DFT results

| crystal | space group | method | bulk modulus [GPa] | expt. |
|---|---|---|---|---|
| Sc4HfCd5 | P4/mmm | MACE-MPA-0 (machine-learned potential) | 71 | - |
| NaBe4As2P | C2/m, No. 12 | SevenNet-0 (machine-learned potential) | 56 | - |
| rock-salt CsCl | - | DFT-r2SCAN | 15 | CsCl (CsCl structure, Pm-3m): bulk modulus = 18.27 GPa (298 K, from single-crystal elastic constants) |
| Ti3Si | Fm-3m, No. 225 | DFT-r2SCAN | 135 | - |
| Ti2SiAsTe2 | P-4m2 | BEEF-vdW | 41 | - |
| Sc4Bi2PSe | P4/mmm | PET-OMat-S (machine-learned potential) | 70 | - |
| Zr2Nb2B3 | C2/m | DFT-PBEsol | 160 | - |
| Ga4Al4P5As3 | Pmm2, No. 25 | DFT-PBEsol | 80 | - |
| Pb2Sn3O8 | C2/m, No. 12 | SevenNet-l3i5 (machine-learned potential) | 65 | - |
| NaLaHf2O6 | P4/mmm | MACE-MPA-0 (machine-learned potential) | 173 | - |
| AuInGeSe4 | I-4, No. 82 | WC | 39 | - |
| Ti5Mo4Ir | P4/mmm, No. 123 | PET-OMAD-S (machine-learned potential) | 174 | - |
| CsGeF3 | R3c, No. 161 | SevenNet-0 (machine-learned potential) | 12 | - |
| NiS2 | Pnnm, No. 58 | DFT-PBEsol | 125 | NiS2 (vaesite, Pa-3): bulk modulus = 109 GPa (isothermal, linear P-V fit to 4 GPa, static compression) |
| Fe2Se3 | R-3, No. 148 | MACE-MPA-0 (machine-learned potential) | 36 | - |
| W2Si3C5 | Imm2, No. 44 | MACE-MPA-0 (machine-learned potential) | 198 | - |
| Rb2LiAuH6 | I4/mmm | DFT-PBEsol | 16 | - |
| Sc3Ir2Ag3 | P-62m, No. 189 | DFT-PBEsol | 120 | - |
| Nb8Ru3Zn | P4/mmm, No. 123 | MACE-MPA-0 (machine-learned potential) | 193 | - |
| Zn3Hg2Se5 | R3m | SevenNet-l3i5 (machine-learned potential) | 50 | - |
| La3CuO6 | P2/m | DFT-PBEsol | 131 | - |
| B4SbAs3 | P-43m | DFT-r2SCAN | 129 | - |
| La2RhCuB2N2 | P-4m2, No. 115 | DFT-r2SCAN | 157 | - |
| PdCo2NiGe4 | Pm, No. 6 | MACE-MPA-0 (machine-learned potential) | 133 | - |